Computed values

Ca2NiRhSn4 (Amm2); DFT-r2SCAN; bare Drude plasma energy: 4.32 eV; lowest unscreened intraband plasma energy over electric-field directions: 3.82 eV; energy of the lowest-lying plasmon: 13.51 eV; solar absorptivity of the opaque material: 46 %; fraction of daylight transmitted by a 10-nm-thick film: 30 %; energy width ΔE of the hyperbolic window: 0.00 eV
monoclinic Y₃Au₄Zn₇ (C2/m); DFT-r2SCAN; bare Drude plasma energy: 3.86 eV; lowest unscreened intraband plasma energy over electric-field directions: 3.10 eV; energy of the lowest-lying plasmon: 12.68 eV; −ε1/ε2 at 633 nm: 0.64; solar absorptivity of the opaque material: 33 %; fraction of daylight transmitted by a 10-nm-thick film: 29 %
tetragonal Sc₃Pd₁₂Bi (P4/mmm); DFT-r2SCAN; bare Drude plasma energy: 3.16 eV; lowest unscreened intraband plasma energy over electric-field directions: 2.66 eV; energy of the lowest-lying plasmon: 9.10 eV; solar absorptivity of the opaque material: 43 %; fraction of daylight transmitted by a 10-nm-thick film: 13 %; energy width ΔE of the hyperbolic window: 0.00 eV
orthorhombic Sc₆Au₅ (Immm); DFT-r2SCAN; bare Drude plasma energy: 3.23 eV; lowest unscreened intraband plasma energy over electric-field directions: 2.68 eV; energy of the lowest-lying plasmon: 11.92 eV; −ε1/ε2 at 633 nm: 0.58; solar absorptivity of the opaque material: 42 %; fraction of daylight transmitted by a 10-nm-thick film: 55 %
trigonal Mg₃Au₂Zn₂P₄ (P-3m1); DFT-r2SCAN; bare Drude plasma energy: 1.90 eV; lowest unscreened intraband plasma energy over electric-field directions: 1.16 eV; energy of the lowest-lying plasmon: 17.05 eV; solar absorptivity of the opaque material: 61 %; fraction of daylight transmitted by a 10-nm-thick film: 33 %; energy width ΔE of the hyperbolic window: 0.00 eV
cubic Ti₃NiGa₂C (Fd-3m); DFT-r2SCAN; bare Drude plasma energy: 1.75 eV; energy of the lowest-lying plasmon: 17.54 eV; solar absorptivity of the opaque material: 47 %; fraction of daylight transmitted by a 10-nm-thick film: 28 %; mean ε2 over 800–2500 nm (interband only, no Drude term): 37
CoRhPd2As2 (P-4m2); DFT-r2SCAN; bare Drude plasma energy: 2.90 eV; lowest unscreened intraband plasma energy over electric-field directions: 2.47 eV; energy of the lowest-lying plasmon: 17.63 eV; solar absorptivity of the opaque material: 46 %; fraction of daylight transmitted by a 10-nm-thick film: 25 %; energy width ΔE of the hyperbolic window: 0.00 eV
tetragonal YMg₄Pd₅ (P4/mmm); DFT-r2SCAN; bare Drude plasma energy: 5.74 eV; lowest unscreened intraband plasma energy over electric-field directions: 5.58 eV; energy of the lowest-lying plasmon: 12.25 eV; −ε1/ε2 at 633 nm: 0.98; solar absorptivity of the opaque material: 27 %; fraction of daylight transmitted by a 10-nm-thick film: 40 %
hexagonal Hf₃Ni₂Cu₄ (P-62m); DFT-r2SCAN; bare Drude plasma energy: 3.85 eV; lowest unscreened intraband plasma energy over electric-field directions: 2.81 eV; energy of the lowest-lying plasmon: 14.31 eV; −ε1/ε2 at 633 nm: 0.02; solar absorptivity of the opaque material: 39 %; fraction of daylight transmitted by a 10-nm-thick film: 27 %
monoclinic RbCuCoSe₃ (P2₁/m); DFT-r2SCAN; bare Drude plasma energy: 1.78 eV; lowest unscreened intraband plasma energy over electric-field directions: 0.35 eV; energy of the lowest-lying plasmon: 14.03 eV; solar absorptivity of the opaque material: 66 %; fraction of daylight transmitted by a 10-nm-thick film: 40 %; energy width ΔE of the hyperbolic window: 0.14 eV
orthorhombic SrAuGa₃ (Cmcm); DFT-r2SCAN; bare Drude plasma energy: 5.46 eV; lowest unscreened intraband plasma energy over electric-field directions: 5.05 eV; energy of the lowest-lying plasmon: 12.52 eV; −ε1/ε2 at 633 nm: 0.55; solar absorptivity of the opaque material: 35 %; fraction of daylight transmitted by a 10-nm-thick film: 29 %
Mg5Au6Ga (Immm); DFT-r2SCAN; bare Drude plasma energy: 7.26 eV; lowest unscreened intraband plasma energy over electric-field directions: 6.95 eV; energy of the lowest-lying plasmon: 14.17 eV; −ε1/ε2 at 633 nm: 1.8; solar absorptivity of the opaque material: 16 %; fraction of daylight transmitted by a 10-nm-thick film: 20 %
rhombohedral Y₂InS (R3m); r2SCAN+rVV10; bare Drude plasma energy: 3.53 eV; lowest unscreened intraband plasma energy over electric-field directions: 2.51 eV; energy of the lowest-lying plasmon: 13.03 eV; −ε1/ε2 at 633 nm: 0.03; solar absorptivity of the opaque material: 47 %; fraction of daylight transmitted by a 10-nm-thick film: 31 %
hexagonal Sr₂Zn₆Sn₃ (P-62m); DFT-r2SCAN; bare Drude plasma energy: 2.90 eV; lowest unscreened intraband plasma energy over electric-field directions: 2.06 eV; energy of the lowest-lying plasmon: 11.76 eV; interband absorption edge: 0.40 eV; solar absorptivity of the opaque material: 46 %; fraction of daylight transmitted by a 10-nm-thick film: 14 %
orthorhombic Sc₅ZrAl₆ (Immm); DFT-r2SCAN; bare Drude plasma energy: 2.87 eV; lowest unscreened intraband plasma energy over electric-field directions: 2.51 eV; energy of the lowest-lying plasmon: 14.86 eV; −ε1/ε2 at 633 nm: 0.00; solar absorptivity of the opaque material: 43 %; fraction of daylight transmitted by a 10-nm-thick film: 17 %
tetragonal HfPt₅Au₂ (I4/mmm); DFT-r2SCAN; bare Drude plasma energy: 3.01 eV; lowest unscreened intraband plasma energy over electric-field directions: 2.88 eV; solar absorptivity of the opaque material: 37 %; fraction of daylight transmitted by a 10-nm-thick film: 14 %; energy width ΔE of the hyperbolic window: 0.00 eV; mean ε2 over 800–2500 nm (interband only, no Drude term): 57
orthorhombic BaInGa₂Sn (Imm2); DFT-r2SCAN; bare Drude plasma energy: 4.49 eV; lowest unscreened intraband plasma energy over electric-field directions: 1.91 eV; energy of the lowest-lying plasmon: 11.39 eV; solar absorptivity of the opaque material: 38 %; fraction of daylight transmitted by a 10-nm-thick film: 15 %; energy width ΔE of the hyperbolic window: 0.00 eV
orthorhombic La₂Ru (Pnma); DFT-r2SCAN; bare Drude plasma energy: 1.97 eV; lowest unscreened intraband plasma energy over electric-field directions: 1.64 eV; energy of the lowest-lying plasmon: 10.74 eV; solar absorptivity of the opaque material: 45 %; fraction of daylight transmitted by a 10-nm-thick film: 22 %; energy width ΔE of the hyperbolic window: 0.00 eV
orthorhombic HfPd₅Au₆ (Immm); DFT-r2SCAN; bare Drude plasma energy: 4.39 eV; lowest unscreened intraband plasma energy over electric-field directions: 4.30 eV; −ε1/ε2 at 633 nm: 0.26; solar absorptivity of the opaque material: 38 %; fraction of daylight transmitted by a 10-nm-thick film: 24 %; energy width ΔE of the hyperbolic window: 0.00 eV
tetragonal YNbSn (P4/nmm); DFT-r2SCAN; bare Drude plasma energy: 3.38 eV; lowest unscreened intraband plasma energy over electric-field directions: 2.17 eV; energy of the lowest-lying plasmon: 15.15 eV; solar absorptivity of the opaque material: 48 %; fraction of daylight transmitted by a 10-nm-thick film: 21 %; energy width ΔE of the hyperbolic window: 0.00 eV
hexagonal Sc₅Sn₃ (P6₃/mcm); DFT-r2SCAN; bare Drude plasma energy: 1.67 eV; energy of the lowest-lying plasmon: 14.36 eV; −ε1/ε2 at 633 nm: 0.03; solar absorptivity of the opaque material: 49 %; fraction of daylight transmitted by a 10-nm-thick film: 28 %; energy width ΔE of the hyperbolic window: 0.00 eV
tetragonal RhZn₃ (I4/mmm); DFT-r2SCAN; bare Drude plasma energy: 5.72 eV; lowest unscreened intraband plasma energy over electric-field directions: 5.62 eV; energy of the lowest-lying plasmon: 15.21 eV; solar absorptivity of the opaque material: 42 %; fraction of daylight transmitted by a 10-nm-thick film: 36 %; energy width ΔE of the hyperbolic window: 0.00 eV
orthorhombic Mg₃IrGa (Pmmn); DFT-r2SCAN; bare Drude plasma energy: 5.39 eV; lowest unscreened intraband plasma energy over electric-field directions: 4.60 eV; energy of the lowest-lying plasmon: 13.65 eV; −ε1/ε2 at 633 nm: 0.01; solar absorptivity of the opaque material: 39 %; fraction of daylight transmitted by a 10-nm-thick film: 23 %
monoclinic Ta₅NbC₆ (C2/m); DFT-r2SCAN; bare Drude plasma energy: 7.26 eV; lowest unscreened intraband plasma energy over electric-field directions: 7.16 eV; −ε1/ε2 at 633 nm: 0.92; solar absorptivity of the opaque material: 31 %; fraction of daylight transmitted by a 10-nm-thick film: 46 %; mean ε2 over 800–2500 nm (interband only, no Drude term): 17